Simulation summary

Q: What does r2SCAN give for K2SrTa2O7 (I4/mmm)?
A: The me* is 0.47 mₑ.

Task: estimate the r2SCAN+rVV10 result for TlYSe2 (R3m).
Answer: me* 0.60 mₑ

Task: estimate the r2SCAN result for NaBaBi (Pnma).
Answer: me* 0.35 mₑ

Q: What does r2SCAN give for Li4Mn2CuAs3 (P63/mmc)?
A: The me* is 2.90 mₑ.

Task: estimate the r2SCAN result for Zn2B2O5 (P-1).
Answer: me* 0.44 mₑ

Q: What does r2SCAN+D3 give for SbBr3 (P31c)?
A: The me* is 0.97 mₑ.

Q: What does r2SCAN+rVV10 give for LiSnI3 (Imm2)?
A: The me* is 0.21 mₑ.

Task: estimate the r2SCAN+rVV10 result for CaThAs2 (R-3m).
Answer: me* 0.28 mₑ

Task: estimate the r2SCAN result for orthorhombic thallium fluoride (Pbcm).
Answer: me* 0.40 mₑ

Q: What does r2SCAN+rVV10 give for GeP2Br2 (P21)?
A: The me* is 0.50 mₑ.

Q: What does r2SCAN give for YInS2 (R-3m)?
A: The me* is 0.97 mₑ.

Task: estimate the r2SCAN result for ordered Sr0.5Ca0.5S2 (I422).
Answer: me* 0.62 mₑ

Q: What does r2SCAN give for ordered LiSn0.5Ge0.5S2 (I-42m)?
A: The me* is 0.39 mₑ.

Task: estimate the r2SCAN+rVV10 result for ScSI (Pmmn).
Answer: me* 1.99 mₑ

Task: estimate the r2SCAN result for Ga2O3 (gallium oxide) (P-3m1).
Answer: me* 0.34 mₑ
Experiment gives Ga2O3 (β, C2/m) an electron mass of 0.28 m_e (isotropic average, n-type, optical Hall effect).

Q: What does r2SCAN give for LiGaO2 (lithium gallate) (I41/amd)?
A: The me* is 0.37 mₑ.

Task: estimate the r2SCAN result for ScOI (scandium oxyiodide) (R-3m).
Answer: me* 1.55 mₑ

Q: What does r2SCAN give for Zn2BeTe3 (Imm2)?
A: The me* is 0.32 mₑ.

Q: What does r2SCAN give for BaPb2(AsO4)2 (R-3m)?
A: The me* is 0.78 mₑ.

Q: What does r2SCAN give for Lu3InO6 (Ia-3)?
A: The me* is 0.36 mₑ.

Q: What does r2SCAN give for 2H-LiNbS2?
A: The me* is 0.62 mₑ.

Task: estimate the r2SCAN result for TlPb2Nb3O10 (C2/m).
Answer: me* 2.07 mₑ

Q: What does r2SCAN give for Cs2Sn2O3 (R-3m)?
A: The me* is 0.45 mₑ.

Q: What does r2SCAN+rVV10 give for GaPBr (P-3m1)?
A: The me* is 0.24 mₑ.

Q: What does r2SCAN+rVV10 give for HgZn2Se2Br2 (P-4m2)?
A: The me* is 0.20 mₑ.

Q: What does r2SCAN+rVV10 give for CoTeCl (C2/m)?
A: The me* is 0.84 mₑ.

Task: estimate the r2SCAN result for InPS4 (I-4).
Answer: me* 0.50 mₑ

Q: What does r2SCAN give for cubic double perovskite strontium gallium tantalate?
A: The me* is 1.45 mₑ.

Task: estimate the r2SCAN result for Zr2TiSnO8 (P2).
Answer: me* 2.51 mₑ

Task: estimate the r2SCAN result for Tl6Si2O7 (R-3).
Answer: me* 0.67 mₑ

Q: What does r2SCAN give for SnGe2O5 (P-1)?
A: The me* is 0.87 mₑ.

Q: What does r2SCAN give for Ba2ZnO2Te (P4/mmm)?
A: The me* is 0.26 mₑ.